Relaxed structures from a DFT study of interstitial F in Zn2SnO4 (P4122)

They can include metastable forms and reference structures, such as a clean host or a free molecule. Learned potentials proposed many of the starting structures, and made any amorphous part.

A periodic cell (FO64Sn16Zn32, charge +1), relaxed in r2SCAN with forces of up to 0.25 eV/Å left:
113
Lattice="6.133 6.133 -8.6148 6.133 -6.133 -8.6148 -6.133 6.133 -8.6148" pbc="T T T"
O 6.042 4.594 -23.66
Zn 4.71 6.156 -23.717
O 4.498 3.226 -21.641
Zn 6.106 4.763 -21.575
O 4.521 6.072 -21.617
O 7.689 3.218 -21.49
O 2.809 4.548 -19.54
O 6.172 4.563 -19.509
O 6.154 1.584 -19.363
Sn 7.545 3.073 -19.421
F 2.904 7.847 -19.419
O 2.888 1.602 -19.33
O 9.024 1.593 -19.314
Zn 4.515 4.336 -18.54
O 4.136 6.218 -17.97
O 1.537 2.952 -17.354
O 1.549 9.11 -17.387
O 1.518 0.085 -17.317
O 7.66 0.085 -17.311
Sn 3.024 1.45 -17.254
Zn 6.09 1.381 -17.265
O 7.67 2.957 -17.347
O 1.494 6.256 -17.34
O 4.515 0.06 -17.211
O 10.648 0.095 -17.18
Sn 9.149 1.468 -17.235
O 4.52 2.919 -17.19
Sn 2.952 7.646 -17.178
O 5.149 5.984 -16.932
Zn 1.526 4.593 -16.192
O 3.176 1.612 -15.192
O 6.035 1.593 -15.169
O 9.296 1.606 -15.167
O -0.073 7.732 -15.153
O 3.198 7.693 -15.172
O 6.034 -1.52 -15.066
Zn 4.715 0.044 -15.107
O -0.096 1.584 -15.142
Sn -1.464 3.092 -15.103
Sn 4.682 3.11 -15.125
Zn -1.4 6.153 -15.089
Sn -1.46 9.228 -15.089
O 9.3 -1.555 -15.024
O -0.081 4.589 -15.05
O 3.187 4.6 -15.039
O 6.102 4.558 -14.969
Zn 4.798 6.19 -14.969
Zn 1.541 1.574 -14.033
Zn 7.638 1.584 -14.023
Zn 1.516 7.703 -13.993
O 4.508 -2.9 -13.034
Zn 6.088 -1.358 -12.965
Sn 9.13 -1.416 -12.969
O 4.531 -0.039 -13.015
O -1.594 3.212 -13.025
O 4.518 3.234 -13.044
Sn 3.028 4.715 -12.96
O -1.595 6.073 -12.988
O 4.52 6.103 -12.974
O 7.641 -2.908 -12.89
Sn 3.024 -1.405 -12.95
O 1.527 -0.033 -12.886
O 7.651 -0.02 -12.861
O 1.549 3.22 -12.867
Zn -0.024 4.768 -12.944
Zn 6.1 4.796 -12.946
O 1.532 6.087 -12.891
O 7.675 3.218 -12.838
Zn -1.358 1.55 -11.985
Zn 4.539 1.581 -11.904
Zn -1.595 7.697 -11.882
Zn 4.521 7.73 -11.86
O 2.887 -1.556 -10.883
O 6.098 -1.582 -10.859
O -3.257 4.546 -10.865
O 2.892 4.592 -10.886
O 6.101 4.657 -10.85
Sn 7.493 -3.066 -10.818
Zn 7.36 -0.047 -10.782
O 6.184 1.597 -10.753
Sn 1.442 3.092 -10.794
Sn 7.43 3.173 -10.807
O 0.032 4.566 -10.837
Zn 1.341 6.147 -10.79
O 6.137 -4.559 -10.738
Zn 1.355 -0.002 -10.75
O 0.079 1.592 -10.709
O 2.938 1.618 -10.714
Zn 4.504 -1.547 -9.7
Zn -1.588 4.578 -9.722
Zn 4.495 4.636 -9.698
O 1.647 0.081 -8.697
Sn 3.095 1.467 -8.651
O 1.587 2.961 -8.719
Zn 6.083 -4.73 -8.637
O 4.573 0.077 -8.585
Zn 6.073 1.415 -8.632
Zn 0.107 1.491 -8.567
O -1.625 2.885 -8.555
O 4.56 2.969 -8.556
O 4.515 -3.187 -8.549
Zn 1.524 -1.525 -7.57
Zn 1.526 4.611 -7.567
Zn -4.612 4.636 -7.547
O 3.206 1.598 -6.571
O -0.054 1.642 -6.48
Sn -1.452 3.105 -6.473
O 3.183 -1.558 -6.39
O -2.968 4.561 -6.413
Zn 1.577 1.574 -5.393
Sn 3.039 -1.436 -4.327
O 1.555 -0.043 -4.263
Zn 1.355 0.051 -2.19

A periodic cell (FO64Sn16Zn32, charge +2, atomic moments summing to 0.9 μB), relaxed in r2SCAN with forces of up to 0.17 eV/Å left:
113
Lattice="6.133 6.133 -8.6148 6.133 -6.133 -8.6148 -6.133 6.133 -8.6148" pbc="T T T"
Zn 4.764 6.077 -23.729
O 4.524 3.168 -21.661
Zn 6.098 4.712 -21.571
O 4.54 6.03 -21.63
O 7.724 3.153 -21.491
Zn 4.558 7.647 -20.502
O 2.905 4.514 -19.505
O 6.174 4.521 -19.48
Sn 7.54 3.015 -19.41
O 2.921 1.54 -19.338
O 6.164 1.516 -19.35
O 9.053 1.546 -19.339
O 2.934 7.676 -19.301
Zn 4.555 4.53 -18.365
Sn 3.046 1.433 -17.269
Sn 9.203 1.412 -17.268
O 1.556 2.883 -17.349
O 7.688 2.871 -17.345
O 1.501 6.094 -17.307
Sn 2.971 7.434 -17.268
O 1.61 9.008 -17.334
O 10.68 0.006 -17.214
Zn 6.135 1.355 -17.226
O 4.527 2.917 -17.174
O 4.544 6.185 -17.216
O 4.553 0.05 -17.148
Zn 1.51 4.486 -16.158
Zn 7.694 4.495 -16.174
Zn 1.553 10.67 -16.194
O -0.084 1.513 -15.164
O 9.312 1.525 -15.194
O 3.16 1.581 -15.181
O -0.075 7.636 -15.177
O 3.151 7.662 -15.225
O 6.03 1.579 -15.147
Sn -1.459 3.008 -15.089
Sn 4.672 3.082 -15.115
O 6.068 4.551 -15.058
Zn -1.399 6.073 -15.104
Zn 4.729 6.06 -15.108
Sn -1.43 9.141 -15.106
O -0.043 10.635 -15.053
Zn 4.555 0.125 -15.019
O -0.086 4.508 -15.035
O 3.182 4.55 -15.023
O 6.291 -0.924 -14.781
Zn 1.502 1.523 -14.02
Zn 7.676 1.521 -14.033
Zn 1.485 7.634 -14.003
O 4.608 -2.921 -13.004
Sn 9.171 -1.468 -12.965
O 4.506 -0.064 -12.954
O -1.601 3.165 -13.025
O 4.545 3.195 -13.041
Zn -0.019 4.709 -12.96
O -1.582 6.031 -12.997
O 4.545 6.057 -13.017
O 7.644 -2.925 -12.894
Sn 3.034 -1.465 -12.916
O 1.536 -0.109 -12.916
O 1.563 3.164 -12.877
O 7.701 3.169 -12.86
Sn 3.051 4.665 -12.942
Zn 6.123 4.727 -12.945
O 1.55 6.029 -12.893
O 7.691 -0.066 -12.832
Zn 6.07 -1.328 -12.743
Zn -1.57 7.664 -11.894
Zn 4.566 1.58 -11.847
Zn 4.572 7.626 -11.828
O 2.912 -1.635 -10.87
O -3.213 4.54 -10.887
O 0.067 4.52 -10.854
O 2.915 4.493 -10.874
O 6.2 4.53 -10.851
Sn 7.558 -3.111 -10.803
O 6.175 -1.609 -10.789
Zn 1.364 -0.059 -10.812
Zn 7.513 -0.04 -10.77
Sn 1.419 2.989 -10.832
Sn 7.572 3.031 -10.797
Zn 1.377 6.103 -10.817
O 6.192 -4.611 -10.737
O 0.024 1.51 -10.716
O 2.912 1.499 -10.738
O 6.195 1.534 -10.732
Zn -1.558 4.797 -9.878
Zn 4.538 -1.625 -9.681
Zn 4.587 4.529 -9.74
O 1.585 2.809 -8.783
O 1.591 -0.038 -8.707
Zn 6.097 1.332 -8.659
Sn 3.077 1.354 -8.666
O -4.554 6.154 -8.688
O 1.574 6.167 -8.739
Zn 6.124 -4.807 -8.638
O 4.566 -0.002 -8.585
Zn 0.055 1.21 -8.649
O 4.536 2.884 -8.567
F -1.668 2.954 -8.579
O 4.549 -3.258 -8.546
Zn 1.946 4.5 -7.879
O 0.102 4.121 -6.991
O -0.115 1.514 -6.591
O 3.182 1.541 -6.59
O 3.194 -1.624 -6.41
Sn -1.534 2.917 -6.379
O -2.839 4.511 -6.403
O 3.231 4.516 -6.424
Zn 1.554 1.529 -5.426
Sn 3.041 -1.469 -4.354
O 1.547 -0.083 -4.298
Zn 1.372 -0.034 -2.188

A periodic cell (FO64Sn16Zn32, charge +2, net moment 1 μB), relaxed in HSE06 with forces of up to 0.16 eV/Å left:
113
Lattice="6.133 6.133 -8.6148 6.133 -6.133 -8.6148 -6.133 6.133 -8.6148" pbc="T T T"
Zn 4.696 6.147 -23.685
O 6.006 4.572 -23.617
O 4.484 3.2 -21.619
O 4.495 6.055 -21.571
O 7.702 3.185 -21.455
Zn 6.091 4.763 -21.545
Zn 4.556 7.673 -20.454
O 2.827 4.542 -19.535
O 6.176 4.531 -19.478
Sn 7.558 3.052 -19.396
O 2.897 1.617 -19.281
O 6.155 1.585 -19.335
O 9.021 1.58 -19.279
O 2.824 7.691 -19.241
Zn 4.51 4.122 -18.635
O 4.037 5.93 -17.599
O 1.516 0.073 -17.283
O 7.661 0.095 -17.282
O 1.559 2.932 -17.325
O 7.674 2.948 -17.329
O 1.485 9.083 -17.305
O 4.51 0.053 -17.166
O 10.642 0.092 -17.168
Sn 3.017 1.412 -17.221
Zn 6.09 1.378 -17.229
Sn 9.153 1.461 -17.218
Sn 2.98 7.747 -17.217
O 4.503 2.886 -17.138
F 1.522 6.211 -17.136
O 5.17 5.896 -16.955
Zn 7.645 4.587 -16.149
Zn 1.485 10.771 -16.11
Zn 1.523 4.338 -15.976
O 3.154 1.611 -15.167
O 9.29 1.589 -15.162
O 3.222 7.649 -15.219
O -0.09 7.716 -15.156
Zn 4.71 0.023 -15.066
O -0.112 1.584 -15.119
O 6.011 1.591 -15.134
Sn -1.496 3.062 -15.06
Sn 4.661 3.083 -15.071
Zn -1.414 6.135 -15.078
Sn -1.475 9.202 -15.056
O 6.014 -1.552 -15.038
O -0.118 4.553 -15.004
O 3.196 4.581 -14.974
O 6.037 4.568 -14.953
Zn 4.811 6.209 -14.828
Zn 1.509 1.538 -13.984
Zn 7.639 1.578 -14.03
Zn 1.497 7.672 -13.979
O 4.499 -2.929 -13
Sn 9.13 -1.444 -12.968
O 4.515 -0.076 -12.976
O -1.637 3.189 -12.996
O 4.503 3.203 -13.005
O -1.608 6.048 -12.976
Sn 3.015 -1.432 -12.908
Zn 6.077 -1.396 -12.931
O 7.647 -0.067 -12.933
Zn -0.043 4.742 -12.905
Sn 3.027 4.684 -12.897
Zn 6.1 4.713 -12.876
O 1.539 6.051 -12.875
O 4.521 6.057 -12.883
O 7.643 -2.924 -12.842
O 1.525 -0.069 -12.848
O 1.546 3.198 -12.831
O 7.677 3.196 -12.818
Zn 4.511 1.549 -11.857
Zn -1.595 7.655 -11.865
Zn 4.53 7.71 -11.797
O 2.887 -1.579 -10.851
Zn 7.443 0.046 -10.935
O 2.88 4.545 -10.851
Sn 7.503 -3.06 -10.777
O 6.179 -1.527 -10.796
Sn 1.405 3.061 -10.777
Sn 7.51 3.09 -10.781
O -3.241 4.524 -10.847
O 0.04 4.554 -10.817
O 6.155 4.568 -10.799
Zn 1.346 6.134 -10.76
O 6.16 -4.551 -10.698
Zn 1.329 -0.006 -10.724
O 2.891 1.591 -10.667
O 6.164 1.573 -10.695
O 0.015 1.574 -10.645
Zn 4.538 -1.544 -9.677
Zn -1.578 4.614 -9.716
Zn 4.514 4.618 -9.68
O 1.588 2.972 -8.704
Zn 6.076 -4.74 -8.604
O 1.564 0.107 -8.638
O 4.56 0.096 -8.565
Sn 3.057 1.448 -8.613
Zn 5.993 1.52 -8.647
O 4.506 -3.189 -8.509
Zn 0.122 1.593 -8.514
O -1.58 2.893 -8.513
O 4.502 2.962 -8.512
Zn 1.522 4.625 -7.536
O -0.082 1.624 -6.461
O 3.185 1.588 -6.55
O 3.165 -1.583 -6.359
Sn -1.47 3.098 -6.423
O -2.985 4.52 -6.365
O 3.167 4.546 -6.386
Zn 1.57 1.553 -5.344
Sn 3.03 -1.444 -4.303
O 1.537 -0.079 -4.231
Zn 1.338 0.014 -2.151

A periodic cell (FO64Sn16Zn32, charge +1), relaxed in HSE06 with forces of up to 0.15 eV/Å left:
113
Lattice="6.133 6.133 -8.6148 6.133 -6.133 -8.6148 -6.133 6.133 -8.6148" pbc="T T T"
Zn 4.701 6.148 -23.688
O 6.011 4.574 -23.625
O 4.493 3.2 -21.619
O 4.497 6.061 -21.582
O 7.688 3.191 -21.454
Zn 6.088 4.766 -21.538
Zn 4.539 7.672 -20.447
O 6.169 4.536 -19.469
O 2.823 4.553 -19.54
Sn 7.548 3.055 -19.393
O 2.892 1.609 -19.284
O 6.166 1.572 -19.336
O 9.025 1.58 -19.284
O 2.813 7.706 -19.269
Zn 4.511 4.31 -18.509
O 3.874 5.918 -17.519
O 1.525 0.074 -17.281
O 7.671 0.081 -17.281
O 1.557 2.937 -17.322
O 7.675 2.937 -17.328
O 1.493 9.066 -17.307
O 4.511 0.054 -17.178
O 10.65 0.089 -17.171
Sn 3.027 1.427 -17.226
Zn 6.093 1.372 -17.231
Sn 9.158 1.459 -17.224
Sn 2.996 7.702 -17.227
O 4.52 2.891 -17.139
F 1.415 6.215 -17.143
O 5.129 6 -16.835
Zn 7.636 4.581 -16.143
Zn 1.499 10.756 -16.116
Zn 1.547 4.392 -16.011
O 3.161 1.596 -15.169
O 9.298 1.591 -15.169
O 3.183 7.696 -15.208
Zn 4.702 0.01 -15.071
O -0.109 1.583 -15.124
O 6.013 1.563 -15.135
Sn -1.486 3.068 -15.064
Sn 4.674 3.074 -15.071
Zn -1.403 6.136 -15.082
O -0.097 7.724 -15.149
Sn -1.477 9.206 -15.055
O 3.189 4.543 -14.955
O -0.104 4.555 -15.011
O 6.101 4.489 -14.899
Zn 4.842 6.17 -14.886
Zn 1.516 1.544 -13.989
Zn 7.641 1.583 -14.036
Zn 1.512 7.68 -13.994
O 4.5 -2.926 -13.001
Sn 9.137 -1.445 -12.965
O 4.514 -0.077 -12.973
O -1.622 3.191 -12.997
O 4.501 3.189 -12.998
O -1.601 6.057 -12.971
Sn 3.015 -1.437 -12.912
Zn 6.076 -1.399 -12.942
O 1.528 -0.068 -12.855
O 7.647 -0.067 -12.944
Zn -0.036 4.749 -12.907
Sn 3.031 4.68 -12.901
Zn 6.107 4.715 -12.875
O 1.545 6.057 -12.875
O 4.527 6.058 -12.915
O 7.645 -2.92 -12.84
O 1.541 3.198 -12.828
O 7.697 3.189 -12.817
Zn 4.511 1.547 -11.852
Zn -1.592 7.67 -11.848
Zn 4.536 7.705 -11.817
O 2.888 -1.586 -10.858
Zn 7.448 0.048 -10.94
O 2.882 4.547 -10.852
Sn 7.513 -3.055 -10.775
O 6.178 -1.528 -10.804
Sn 1.401 3.056 -10.774
Sn 7.517 3.088 -10.782
O -3.24 4.533 -10.849
O 0.041 4.555 -10.813
O 6.16 4.57 -10.799
Zn 1.351 6.13 -10.762
O 6.163 -4.548 -10.704
Zn 1.326 -0.013 -10.723
O 0.021 1.571 -10.684
O 2.891 1.59 -10.666
O 6.161 1.575 -10.704
Zn 4.537 -1.536 -9.684
Zn -1.581 4.597 -9.708
Zn 4.516 4.615 -9.687
O 1.604 0.067 -8.653
Zn 5.99 1.526 -8.653
O 1.558 2.943 -8.701
Zn 6.085 -4.74 -8.609
O 4.56 0.1 -8.567
Sn 3.045 1.446 -8.609
Zn 0.072 1.492 -8.553
O 4.513 -3.186 -8.516
O -1.601 2.905 -8.523
O 4.496 2.967 -8.515
Zn 1.511 4.6 -7.538
O 3.188 1.587 -6.547
O 3.181 -1.577 -6.359
O -0.065 1.642 -6.435
Sn -1.469 3.08 -6.434
O -2.979 4.531 -6.366
O 3.164 4.546 -6.385
O -0.126 4.578 -6.429
Zn 1.566 1.559 -5.346
Sn 3.039 -1.444 -4.306
O 1.552 -0.072 -4.226
Zn 1.35 0.018 -2.152

A periodic cell (FO64Sn16Zn32, charge -1), relaxed in HSE06 with forces of up to 0.11 eV/Å left:
113
Lattice="6.133 6.133 -8.6148 6.133 -6.133 -8.6148 -6.133 6.133 -8.6148" pbc="T T T"
Zn 4.749 6.146 -23.677
O 6.065 4.566 -23.634
O 4.574 3.211 -21.627
O 4.579 6.051 -21.577
Sn 3.079 4.688 -21.525
Zn 6.142 4.741 -21.532
O 7.718 3.199 -21.439
Zn 4.57 7.691 -20.478
O 2.938 4.551 -19.463
Sn 7.575 3.053 -19.376
O 6.216 4.556 -19.422
O 2.928 1.555 -19.33
O 6.202 1.564 -19.348
O 9.041 1.558 -19.281
O 2.939 7.749 -19.306
Zn 4.582 4.573 -18.294
O 7.68 0.044 -17.275
Sn 3.095 1.391 -17.267
O 1.706 2.836 -17.338
O 7.679 2.909 -17.317
O 1.633 6.284 -17.289
O 1.594 9.093 -17.334
O 4.585 0.043 -17.189
O 10.689 0.044 -17.167
Zn 6.132 1.395 -17.231
Sn 9.17 1.393 -17.199
O 4.573 6.215 -17.185
Sn 3.093 7.611 -17.249
O 4.585 2.909 -17.148
Zn 7.681 4.573 -16.169
Zn 1.547 10.713 -16.158
Zn 1.542 4.603 -16.12
O 3.223 1.557 -15.183
O 3.207 7.722 -15.177
Zn 4.736 0.004 -15.074
O -0.062 1.585 -15.14
O 6.062 1.564 -15.117
O 9.336 1.554 -15.135
Sn -1.432 3.086 -15.103
Sn 4.688 3.053 -15.089
Zn -1.37 6.121 -15.093
Zn 4.744 6.133 -15.085
O -0.072 7.711 -15.127
Sn -1.438 9.209 -15.075
O 3.203 -1.59 -14.984
O 9.334 -1.584 -14.974
O 3.199 4.539 -14.989
O 6.047 4.556 -15.042
O -0.08 4.566 -14.821
Zn 1.568 1.548 -14.017
Zn 7.7 1.56 -13.995
Zn 1.558 7.685 -14.003
O 4.516 -2.958 -13.023
Zn 6.167 -1.36 -12.988
O 4.543 -0.061 -12.988
O -1.639 3.178 -13.023
O 4.545 3.199 -13.026
O -1.612 6.077 -12.969
O 4.552 6.056 -12.977
Sn 3.071 -1.447 -12.92
O 1.579 -0.076 -12.872
O 7.744 -0.056 -12.88
Sn 3.059 4.686 -12.929
Zn 6.122 4.74 -12.932
Zn -0.035 4.771 -12.865
O 1.587 6.071 -12.862
O 7.77 -2.955 -12.825
O 1.613 3.175 -12.828
O 7.69 3.211 -12.837
Zn -1.569 7.693 -11.855
Zn 4.573 1.552 -11.847
Zn 4.562 7.682 -11.833
O 6.208 -1.566 -11.035
O 2.931 -1.593 -10.86
O -3.203 4.549 -10.876
O 2.928 4.543 -10.865
Zn 1.387 -0.001 -10.764
Zn 7.498 -0.012 -10.755
Sn 1.444 3.058 -10.782
Sn 7.569 3.076 -10.774
O 0.076 4.554 -10.829
O 6.199 4.567 -10.83
Zn 1.394 6.137 -10.775
O 6.191 -4.547 -10.708
Sn 7.559 -3.045 -10.745
O 0.07 1.575 -10.727
O 2.924 1.59 -10.673
O 6.202 1.578 -10.722
Zn 4.587 -1.53 -9.728
Zn -1.561 4.569 -9.717
Zn 4.585 4.581 -9.691
O 1.558 0.082 -8.664
O 1.564 2.947 -8.713
O -4.558 6.176 -8.683
Zn 6.133 -4.739 -8.616
F 6.137 -1.687 -8.625
O 4.499 0.15 -8.558
Zn 0 1.382 -8.617
Zn 6.132 1.352 -8.617
Sn 3.039 1.477 -8.6
O 4.425 -3.294 -8.51
O -1.565 2.947 -8.523
O 4.538 2.96 -8.515
Zn 1.56 4.569 -7.519
O -0.071 1.575 -6.507
O 3.192 1.616 -6.542
Sn -1.446 3.057 -6.453
O 3.191 -1.583 -6.384
O -0.077 4.554 -6.406
Zn 1.561 1.558 -5.37
Sn 3.052 -1.445 -4.323
O 1.552 -0.082 -4.271
Zn 1.38 0.015 -2.172

A periodic cell (FO64Sn16Zn32, net moment 1 μB), relaxed in HSE06 with forces of up to 0.20 eV/Å left:
113
Lattice="6.133 6.133 -8.6148 6.133 -6.133 -8.6148 -6.133 6.133 -8.6148" pbc="T T T"
Zn 4.741 6.13 -23.684
O 6.062 4.562 -23.624
O 4.555 3.201 -21.623
O 4.576 6.055 -21.569
Sn 3.09 4.688 -21.522
Zn 6.152 4.751 -21.535
O 7.74 3.202 -21.44
O 2.93 4.55 -19.453
Sn 7.562 3.05 -19.387
O 6.207 4.555 -19.431
O 2.939 1.56 -19.322
O 6.204 1.557 -19.347
O 9.056 1.577 -19.282
O 2.938 7.737 -19.302
Zn 4.595 4.573 -18.277
O 1.578 0.043 -17.288
O 7.686 0.055 -17.287
O 1.699 2.835 -17.31
O 7.694 2.921 -17.325
O 1.633 6.284 -17.267
O 1.593 9.089 -17.322
O 4.588 0.044 -17.191
O 10.692 0.063 -17.173
Zn 0.011 1.38 -17.213
Sn 3.098 1.388 -17.248
Zn 6.136 1.395 -17.228
Sn 9.172 1.405 -17.207
O 4.572 6.218 -17.181
Zn -0.001 7.49 -17.222
Sn 3.091 7.614 -17.237
O 4.58 2.905 -17.138
Zn 1.51 4.584 -16.181
Zn 7.66 4.577 -16.151
Zn 1.55 10.708 -16.146
O 3.221 1.548 -15.173
O 3.211 7.729 -15.168
Zn 4.73 0.01 -15.08
O 9.319 1.545 -15.133
O -0.075 1.572 -15.129
O 6.057 1.568 -15.117
Sn -1.466 3.052 -15.059
Sn 4.678 3.059 -15.08
Zn -1.402 6.132 -15.066
Zn 4.736 6.132 -15.08
O -0.079 7.706 -15.121
Sn -1.442 9.204 -15.071
O 3.212 -1.585 -14.976
O 9.334 -1.579 -14.969
O -0.097 4.549 -14.974
O 3.189 4.537 -14.994
O 6.041 4.559 -15.026
Zn 1.564 1.545 -14.012
Zn 7.68 1.567 -13.989
Zn 1.557 7.688 -14.005
Zn 6.194 -1.378 -13.083
O 4.574 -2.923 -13.022
O 4.587 -0.084 -12.975
O -1.613 3.193 -13.008
O 4.54 3.195 -13.019
O -1.59 6.055 -12.98
O 4.551 6.064 -12.972
Sn 3.092 -1.446 -12.913
O 1.597 -0.078 -12.867
O 7.728 -0.074 -12.878
Zn -0.007 4.749 -12.929
Sn 3.06 4.687 -12.935
Zn 6.117 4.742 -12.924
O 1.574 6.061 -12.885
O 7.725 -2.92 -12.818
O 1.592 3.189 -12.843
O 7.697 3.209 -12.819
Zn -1.551 7.675 -11.86
Zn 4.586 1.546 -11.839
Zn -1.552 1.558 -11.847
O 6.239 -1.548 -11.068
O 2.913 -1.589 -10.852
O 2.926 4.548 -10.872
O -3.208 4.55 -10.866
Zn 1.378 0.003 -10.765
Zn 7.577 0.035 -10.762
Sn 1.445 3.064 -10.794
Sn 7.565 3.077 -10.756
O 0.074 4.554 -10.844
O 6.196 4.567 -10.822
Zn 1.389 6.128 -10.786
O 6.203 -4.526 -10.695
Sn 7.602 -3.071 -10.734
O 0.077 1.575 -10.724
O 2.931 1.592 -10.665
O 6.215 1.565 -10.709
Zn -1.548 4.567 -9.721
Zn 4.574 4.583 -9.692
Zn 4.321 -1.537 -9.518
F 6.199 -1.643 -9.063
O 1.569 0.08 -8.662
O 1.561 2.952 -8.722
Zn 0.001 1.384 -8.617
Sn 3.033 1.496 -8.591
O 4.434 -3.259 -8.472
O 4.484 0.143 -8.51
O -1.568 2.943 -8.523
O 4.54 2.957 -8.511
Zn 1.575 4.578 -7.547
O -0.076 1.578 -6.51
O 3.176 1.624 -6.53
Sn -1.449 3.061 -6.462
O 3.174 -1.596 -6.364
O -0.072 4.561 -6.448
Zn 1.543 1.554 -5.372
Sn 3.05 -1.441 -4.307
O 1.553 -0.073 -4.252
Zn -1.558 1.561 -3.222
Zn 1.374 0.004 -2.155

A periodic cell (FO64Sn16Zn32, charge +3), relaxed in HSE06 with forces of up to 0.19 eV/Å left:
113
Lattice="6.133 6.133 -8.6148 6.133 -6.133 -8.6148 -6.133 6.133 -8.6148" pbc="T T T"
Zn 4.696 6.133 -23.69
O 6.014 4.561 -23.617
O 4.48 3.196 -21.611
Zn 6.093 4.767 -21.552
O 4.5 6.058 -21.579
O 7.707 3.203 -21.465
Zn 4.574 7.66 -20.45
O 6.172 4.54 -19.49
O 2.825 4.557 -19.529
Sn 7.547 3.054 -19.42
O 2.861 1.569 -19.305
O 6.146 1.587 -19.34
O 9.01 1.583 -19.282
O 2.885 7.631 -19.208
Zn 4.495 4.198 -18.616
O 1.498 0.041 -17.278
O 7.643 0.111 -17.278
O 1.539 2.905 -17.332
O 7.67 2.959 -17.349
O 1.563 9.009 -17.28
O 4.514 0.045 -17.162
O 10.634 0.101 -17.16
Sn 2.994 1.371 -17.246
Zn 6.071 1.398 -17.247
Sn 9.145 1.464 -17.223
O 4.453 2.856 -17.184
Sn 3.078 7.648 -17.196
O 4.085 5.743 -17.14
F 1.582 6.168 -17.135
O 5.453 5.538 -16.933
Zn 1.491 10.725 -16.11
Zn 1.468 4.323 -15.997
O 5.731 4.932 -15.64
O 3.122 1.586 -15.179
O 9.267 1.596 -15.166
O 3.187 7.716 -15.17
Zn 4.732 0.064 -15.064
O -0.123 1.577 -15.119
O 5.993 1.728 -15.148
Sn 4.524 3.091 -15.147
Zn -1.416 6.138 -15.071
O -0.096 7.707 -15.139
O 3.161 -1.576 -14.984
O 9.307 -1.585 -15.001
O 6.034 -1.51 -15.046
Sn -1.507 3.045 -15.046
O -0.144 4.545 -14.983
Sn -1.477 9.196 -15.04
O 3.098 4.545 -14.915
Zn 4.618 6.386 -14.686
Zn 1.484 1.528 -13.982
Zn 7.626 1.593 -14.026
Zn 1.471 7.687 -13.958
O 4.597 3.291 -13.083
O 4.518 -2.911 -13.017
Sn 9.134 -1.442 -12.971
O 4.53 -0.044 -12.993
O -1.666 3.183 -12.987
O -1.654 6.046 -12.975
O 7.648 -2.933 -12.85
Sn 3.028 -1.415 -12.914
Zn 6.085 -1.387 -12.93
O 7.65 -0.056 -12.939
Zn -0.077 4.748 -12.889
Sn 2.98 4.673 -12.867
O 1.516 6.056 -12.855
O 1.532 -0.063 -12.844
O 1.543 3.173 -12.808
O 7.626 3.214 -12.804
O 4.503 6.043 -12.814
Zn 6.03 4.72 -12.671
Zn 4.565 1.566 -11.863
Zn -1.608 7.66 -11.861
O 2.898 -1.582 -10.861
Zn 7.461 0.027 -10.93
Sn 7.507 -3.069 -10.786
O 6.184 -1.537 -10.81
Zn 1.349 -0.004 -10.757
Sn 1.406 3.053 -10.76
O -3.242 4.521 -10.846
O 0.039 4.545 -10.816
O 2.886 4.541 -10.836
O 6.156 -4.559 -10.704
O 2.941 1.629 -10.694
O 6.2 1.564 -10.687
Sn 7.562 3.059 -10.739
O 6.182 4.536 -10.699
Zn 1.326 6.138 -10.748
O 0.023 1.555 -10.614
Zn 4.557 -1.538 -9.69
Zn -1.572 4.604 -9.715
Zn 4.506 4.619 -9.639
O 1.649 0.135 -8.699
O 1.611 2.97 -8.697
Zn 6.071 -4.742 -8.601
O 4.598 0.096 -8.564
Sn 3.12 1.482 -8.645
Zn 6.051 1.511 -8.614
O 4.488 -3.175 -8.502
Zn 0.159 1.56 -8.503
O -1.55 2.875 -8.518
O 4.551 2.967 -8.5
Zn 1.782 -1.526 -7.733
Zn 1.543 4.634 -7.543
O 3.18 1.581 -6.565
O -0.129 1.616 -6.493
Sn -1.459 3.161 -6.452
O 3.146 -1.592 -6.358
Zn 1.552 1.547 -5.371
Sn 2.994 -1.45 -4.304
O 1.446 -0.13 -4.291
Zn -1.614 1.63 -3.151
Zn 1.331 0.007 -2.135
